Simulation summary

## orthorhombic boron nitride [Fmm2, orthorhombic]
r2SCAN+rVV10 results
energy above hull: 0.0 meV/atom
cohesive energy: 6.96 eV/atom
density: 2.31 g/cm³
observed: BN (amorphous): density = 2.28 g/cm³; BN (phase not stated): cohesive energy = 308.48 kcal/mol (single crystal, atomization enthalpy at 298.15 K)